When an O atom (bonded to 3 Hf at 2.02 to 2.28 Å; 5.2 Å from the defect's centre; 3.2 Å into the amorphous HfO2 from the SiO2/HfO2 interface nearest the channel's lower face) at interstitial H (charge +1; 5.2 Å into the amorphous HfO2 from the SiO2/HfO2 interface nearest the channel's lower face) in a stack of HfO2/SiO2/(110) Si heterostructure is calculated with HSE06 (remark: one small model of the interface; includes a wider rearrangement of the stack), the IAO atomic charge of oxygen in the electronic ground state is -0.77 e.